- ordoñezite (ZnSb2O6), temperature: 300: Boltzmann equation in the hybrid HSE06 Tr(κph)/3 at 300 K at the HSE06 level 19.8 W m-1 K-1, HSE06-BTE phonon thermal conductivity at 300 K, minimised over all directions 19.74 W m-1 K-1, highest-to-lowest directional ratio of lattice thermal conductivity κl at 300 K obtained by solving the BTE with HSE06 1.02, average phonon linewidth as a percentage of frequency at 300 K from a BTE calculation at the HSE06 level 1.04 %, relative weight of the Wigner coherence term in κ_lat at 300 K (BTE with the HSE06 hybrid functional) 1.78 %
- BeI2 (space group Pna21), temperature: 300: Boltzmann equation in the hybrid HSE06 Tr(κph)/3 at 300 K at the HSE06 level 1.08 W m-1 K-1, HSE06-BTE phonon thermal conductivity at 300 K, minimised over all directions 0.80 W m-1 K-1, highest-to-lowest directional ratio of lattice thermal conductivity κl at 300 K obtained by solving the BTE with HSE06 1.65, average phonon linewidth as a percentage of frequency at 300 K from a BTE calculation at the HSE06 level 2.10 %, relative weight of the Wigner coherence term in κ_lat at 300 K (BTE with the HSE06 hybrid functional) 9.00 %
- LuYO2S (space group P3m1, #156), temperature: 300: Boltzmann equation in the hybrid HSE06 Tr(κph)/3 at 300 K at the HSE06 level 12.3 W m-1 K-1, HSE06-BTE phonon thermal conductivity at 300 K, minimised over all directions 8.39 W m-1 K-1, highest-to-lowest directional ratio of lattice thermal conductivity κl at 300 K obtained by solving the BTE with HSE06 1.69, average phonon linewidth as a percentage of frequency at 300 K from a BTE calculation at the HSE06 level 1.16 %, relative weight of the Wigner coherence term in κ_lat at 300 K (BTE with the HSE06 hybrid functional) 0.84 %
- titanium tin oxide (TiSnO4) (space group I-4m2, #119), temperature: 300: Boltzmann equation in the hybrid HSE06 Tr(κph)/3 at 300 K at the HSE06 level 8.7 W m-1 K-1, HSE06-BTE phonon thermal conductivity at 300 K, minimised over all directions 5.32 W m-1 K-1, highest-to-lowest directional ratio of lattice thermal conductivity κl at 300 K obtained by solving the BTE with HSE06 1.94, average phonon linewidth as a percentage of frequency at 300 K from a BTE calculation at the HSE06 level 3.45 %, relative weight of the Wigner coherence term in κ_lat at 300 K (BTE with the HSE06 hybrid functional) 5.27 %
- hafnium tin oxide (HfSnO4) (space group Cmmm, #65), temperature: 300: Boltzmann equation in the hybrid HSE06 Tr(κph)/3 at 300 K at the HSE06 level 33.7 W m-1 K-1, HSE06-BTE phonon thermal conductivity at 300 K, minimised over all directions 25.48 W m-1 K-1, highest-to-lowest directional ratio of lattice thermal conductivity κl at 300 K obtained by solving the BTE with HSE06 1.88, average phonon linewidth as a percentage of frequency at 300 K from a BTE calculation at the HSE06 level 1.03 %, relative weight of the Wigner coherence term in κ_lat at 300 K (BTE with the HSE06 hybrid functional) 0.94 %
- beryllium platinum sulfide (BePtS2) (space group P-4m2, #115), temperature: 300: Boltzmann equation in the hybrid HSE06 Tr(κph)/3 at 300 K at the HSE06 level 52.9 W m-1 K-1, HSE06-BTE phonon thermal conductivity at 300 K, minimised over all directions 19.44 W m-1 K-1, highest-to-lowest directional ratio of lattice thermal conductivity κl at 300 K obtained by solving the BTE with HSE06 3.58, average phonon linewidth as a percentage of frequency at 300 K from a BTE calculation at the HSE06 level 0.30 %, relative weight of the Wigner coherence term in κ_lat at 300 K (BTE with the HSE06 hybrid functional) 0.00 %
- lanthanum hafnium oxide (La2HfO5) (space group Pnma, #62), temperature: 300: Boltzmann equation in the hybrid HSE06 Tr(κph)/3 at 300 K at the HSE06 level 5.09 W m-1 K-1, HSE06-BTE phonon thermal conductivity at 300 K, minimised over all directions 3.68 W m-1 K-1, highest-to-lowest directional ratio of lattice thermal conductivity κl at 300 K obtained by solving the BTE with HSE06 2.13, average frequency-normalised phonon broadening at 300 K at the HSE06 level 2.5 %, relative weight of the Wigner coherence term in κ_lat at 300 K (BTE with the HSE06 hybrid functional) 8.93 %
- BeB4S7 (space group C2, #5), temperature: 300: Boltzmann equation in the hybrid HSE06 Tr(κph)/3 at 300 K at the HSE06 level 46.1 W m-1 K-1, HSE06-BTE phonon thermal conductivity at 300 K, minimised over all directions 42.51 W m-1 K-1, highest-to-lowest directional ratio of lattice thermal conductivity κl at 300 K obtained by solving the BTE with HSE06 1.20, average phonon linewidth as a percentage of frequency at 300 K from a BTE calculation at the HSE06 level 0.37 %, relative weight of the Wigner coherence term in κ_lat at 300 K (BTE with the HSE06 hybrid functional) 0.36 %
- CuBeO2 (space group P42/mmc), temperature: 300: Boltzmann equation in the hybrid HSE06 (remark: without scattering by spins) Tr(κph)/3 at 300 K at the HSE06 level 70.8 W m-1 K-1, HSE06-BTE phonon thermal conductivity at 300 K, minimised over all directions 43.98 W m-1 K-1, highest-to-lowest directional ratio of lattice thermal conductivity κl at 300 K obtained by solving the BTE with HSE06 1.91
- behierite (TaBO4), temperature: 300: Boltzmann equation in the hybrid HSE06 Tr(κph)/3 at 300 K at the HSE06 level 48.4 W m-1 K-1, HSE06-BTE phonon thermal conductivity at 300 K, minimised over all directions 44.76 W m-1 K-1, highest-to-lowest directional ratio of lattice thermal conductivity κl at 300 K obtained by solving the BTE with HSE06 1.25, average phonon linewidth as a percentage of frequency at 300 K from a BTE calculation at the HSE06 level 0.62 %, relative weight of the Wigner coherence term in κ_lat at 300 K (BTE with the HSE06 hybrid functional) 0.94 %
- ZnO (space group F-43m), temperature: 300: Boltzmann equation in the hybrid HSE06 Tr(κph)/3 at 300 K at the HSE06 level 59.6 W m-1 K-1, HSE06-BTE phonon thermal conductivity at 300 K, minimised over all directions 59.62 W m-1 K-1, highest-to-lowest directional ratio of lattice thermal conductivity κl at 300 K obtained by solving the BTE with HSE06 1.00, average phonon linewidth as a percentage of frequency at 300 K from a BTE calculation at the HSE06 level 0.82 %, relative weight of the Wigner coherence term in κ_lat at 300 K (BTE with the HSE06 hybrid functional) 0.66 % [measured: ZnO (P63mc): thermal conductivity = 60 W/(m K) (ceramic, 298 K, 0.5% porosity)]
- SnGeO4 (space group I41md), temperature: 300: Boltzmann equation in the hybrid HSE06 Tr(κph)/3 at 300 K at the HSE06 level 17.6 W m-1 K-1, HSE06-BTE phonon thermal conductivity at 300 K, minimised over all directions 13.98 W m-1 K-1, highest-to-lowest directional ratio of lattice thermal conductivity κl at 300 K obtained by solving the BTE with HSE06 1.77, average phonon linewidth as a percentage of frequency at 300 K from a BTE calculation at the HSE06 level 1.40 %, relative weight of the Wigner coherence term in κ_lat at 300 K (BTE with the HSE06 hybrid functional) 3.33 %